Calculated properties

SmPdSn in Pnma; r2SCAN (remark: 4f levels left out); computed E_g 0.00 eV
Mn₃Co₄Si in I4/mmm, (1 1 4) facet, sites: 1; RPA, on RPBE's structures; RPA adsorption energy of F -0.83 eV